Simulation summary

Task: estimate the optB88-vdW//rev-vdW-DF2 result for the reaction 4 IrSi(s) + SiH4(g) → Ir4Si5(s) + 2 H2(g) (remark: not checked against measurements).
Answer: electronic reaction energy -0.61 eV, reaction free energy with each gas at 1 bar (200 °C) -1.02 eV, reaction free energy with each gas at 1 bar (300 °C) -1.10 eV and reaction free energy with each gas at 1 bar (400 °C) -1.18 eV

Q: What does optB88-vdW//rev-vdW-DF2 give for the reaction IrF6(g) + 5/2 SiH3Cl(g) → IrSi(s) + 3/2 SiF4(g) + 5/2 H2(g) + 5/2 HCl(g) (remark: this method missed its lab check, putting depositions too far uphill)?
A: The electronic reaction energy is -13.06 eV, the reaction free energy with each gas at 1 bar (200 °C) is -14.69 eV, the reaction free energy with each gas at 1 bar (300 °C) is -15.01 eV and the reaction free energy with each gas at 1 bar (400 °C) is -15.33 eV.

Q: What does rev-vdW-DF2 give for the reaction Ti(CH3)Cl3(g) + 5/2 [AlI3]2(g) + 13/2 H2(g) → Al3Ti(s) + AlCl3(g) + Al(CH3)I2(g) + 13 HI(g) (remark: this method missed its lab check, putting depositions too far uphill)?
A: The electronic reaction energy is 13.12 eV, the reaction free energy with each gas at 1 bar (200 °C) is 9.07 eV, the reaction free energy with each gas at 1 bar (300 °C) is 8.33 eV and the reaction free energy with each gas at 1 bar (400 °C) is 7.60 eV.

Task: estimate the r2SCAN+rVV10//rev-vdW-DF2 result for the reaction SiH2I2(g) → 1/2 Si(s) + 1/2 SiI4(g) + H2(g) (remark: not checked against measurements).
Answer: electronic reaction energy -0.06 eV, reaction free energy with each gas at 1 bar (200 °C) -0.24 eV, reaction free energy with each gas at 1 bar (300 °C) -0.27 eV and reaction free energy with each gas at 1 bar (400 °C) -0.30 eV

Task: estimate the RPBE//rev-vdW-DF2 result for the reaction Pt(CH3)2(CO)2(g) + 1/3 Si3H8(g) → PtSi(s) + 2 CO(g) + 4/3 H2(g) + 2 CH3(g) (remark: this method missed its lab check, putting depositions too far uphill).
Answer: electronic reaction energy 2.69 eV, reaction free energy with each gas at 1 bar (200 °C) -0.11 eV, reaction free energy with each gas at 1 bar (300 °C) -0.62 eV and reaction free energy with each gas at 1 bar (400 °C) -1.12 eV

Task: estimate the RPBE//rev-vdW-DF2 result for the reaction 2 Al(C2H5)3(g) + 1/2 [NiCl2]2(g) → Ni(s) + 2 Al(C2H5)2Cl(g) + C2H4(g) + C2H6(g) (remark: this method missed its lab check, putting depositions too far uphill).
Answer: electronic reaction energy -3.02 eV, reaction free energy with each gas at 1 bar (200 °C) -3.86 eV, reaction free energy with each gas at 1 bar (300 °C) -4.02 eV and reaction free energy with each gas at 1 bar (400 °C) -4.18 eV

Task: estimate the optB88-vdW//rev-vdW-DF2 result for the reaction Ru(CH2CHCHCH2)(CO)3(g) + H2(g) → Ru(s) + 2 C2H4(g) + 3 CO(g) (remark: this method missed its lab check, putting depositions too far uphill).
Answer: electronic reaction energy 2.61 eV, reaction free energy with each gas at 1 bar (200 °C) 0.27 eV, reaction free energy with each gas at 1 bar (300 °C) -0.20 eV and reaction free energy with each gas at 1 bar (400 °C) -0.65 eV

Task: estimate the r2SCAN+rVV10//rev-vdW-DF2 result for the reaction RhCl(PF3)2(g) + 2 O3(g) → Rh(s) + 2 POF3(g) + 1/2 Cl2(g) + 2 O2(g) (remark: this method missed its lab check, putting depositions too far uphill).
Answer: electronic reaction energy -8.55 eV, reaction free energy with each gas at 1 bar (200 °C) -9.34 eV, reaction free energy with each gas at 1 bar (300 °C) -9.51 eV and reaction free energy with each gas at 1 bar (400 °C) -9.67 eV